Computed values

According to GGA-PBEsol, tetragonal YTi2Co2 in I4/mmm has an electronic DOS in a window of about ±0.2 eV centered on the Fermi energy of 0.839 states/eV per atom, a modulus of rigidity (Hill average) of 40.67 GPa, a Hill-averaged Young's modulus of 110.6 GPa, a C11 of 176.0 GPa, a C12 of 121.8 GPa and a C13 of 102.5 GPa.
According to r²SCAN, a Ga substitutional on Cd (site 4 of 4) in monoclinic Cd4Hg3S6Se in Cm (25% Ga) has a lattice constant a of 18.09 angstrom, a cell length b of 4.245 angstrom, a cell length c of 10.18 angstrom, a mean dopant-site bond length (CN = 4) of 2.375 angstrom and a volume change per atom of -1.323 %.